Computed values

With r2SCAN+rVV10, we obtain for Ga2TeSeS (Cc) an average atomic basin volume of gallium from Bader analysis of 14.9 Å3, an average atomic basin volume of tellurium from Bader analysis of 39.3 Å3, an average atomic basin volume of selenium from Bader analysis of 32.0 Å3 and an average atomic basin volume of sulfur from Bader analysis of 28.0 Å3.

Calculations on PdPt2Sn4 (C2/m) with r2SCAN yield a DOS at the Fermi level (SOC included) of 0.38 per eV per atom.

Calculations on Ba2In2Sn (C2/m) with r2SCAN yield an average atomic basin volume of barium from Bader analysis of 32.6 Å3, an average atomic basin volume of indium from Bader analysis of 41.2 Å3 and an average atomic basin volume of tin from Bader analysis of 41.7 Å3.

With r2SCAN, we obtain for Ni3Au2Ga2 (R-3m) an interband contribution to ε2 at 0.5 eV of 51, an interband contribution to ε2 at 0.75 eV of 38, an interband contribution to ε2 at 1 eV of 26, an interband contribution to ε2 at 1.25 eV of 24, an interband contribution to ε2 at 1.5 eV of 17 and an interband contribution to ε2 at 2 eV of 13.

Calculations on Co2NiPt9 (P4/mmm) with r2SCAN yield a DOS at the Fermi level (SOC included) of 1.06 per eV per atom and a cohesive energy Ec including the spin-orbit interaction of 5.12 eV/atom.

With r2SCAN, we obtain for VIrSi (F-43m) a CBM effective mass of 0.42 m_e.

Calculations on CsTlCo2Cl8 (P-1) with r2SCAN+U+rVV10 yield a conduction-band density-of-states effective mass of 17 m_e, an effective density of states in the conduction band at 300 K of 1.7e+21 cm^-3, a separation between the lowest conduction band and the next one of the same spin of 0.00 eV, an effective mass (holes) of 8.7 m_e, a valence band DOS mass of 8.4 m_e and an effective DOS Nv (T = 300 K) of 6.1e+20 cm^-3.

With r2SCAN, we obtain for Mo2Fe3B2 (Cmmm) a CIELAB lightness of 79, a redness (a*) of 0.00, a yellowness (b*) of 2 and a C* of 2.

Calculations on Sr2MgAg (P4/mmm) with r2SCAN yield a B0 of 25 GPa.

With r2SCAN, we obtain for SrFeGa3 (Pm-3m) an abs. cross section per particle volume (small sphere in water, 400–700 nm) of 11 μm²/μm³ and an abs. cross section per particle volume (small sphere in water, 700–1350 nm) of 3.4 μm²/μm³.

With r2SCAN+rVV10, we obtain for Rb2Y2Se3S (P3m1) a splitting of the top two valence bands of 0.00 eV.

Calculations on Y5Pd4Ga (P4/mmm) with r2SCAN yield an Y–Pd nearest-neighbor distance of 3.02 Å and an Y–Ga nearest-neighbor distance of 3.09 Å.